With DFT-HSE06, we obtain for a substitutional germanium impurity at the zirconium site in baddeleyite (zirconium oxide) (neutral) a distance between Ge and its nearest O neighbour of 1.87 Å, a k_stretch(Ge–O) for the nearest O of 7.7 eV/Å², a 2nd shortest Ge-O interatomic distance around Ge of 1.88 Å, a bond-stretching force constant between germanium and its 2nd closest oxygen atom of 6.4 eV/Å², a Ge–O distance (3rd nearest O atom) of 1.93 Å and a Ge–O bond-stretching force constant k (3rd closest O atom) of 5.0 eV/Å².